DFT results

InGaO3 II, uniaxial strain ∥ [0001]: +1.6% by DFT (PBEsol) (remark: doubtful) -> basal-plane (⊥ c) lattice thermal conductivity at T = 300 K 22.23 W/(m·K)
alpha-quartz silicon dioxide (P3121, no. 152), P = 8 GPa by DFT (PBEsol) (remark: doubtful) -> basal-plane (⊥ c) lattice thermal conductivity at T = 300 K 8.386 W/(m·K) [experimental value: SiO2 (low quartz, P3121) at ambient pressure: thermal conductivity 6 W/(m K) (single crystal, in the basal plane, 298 K)]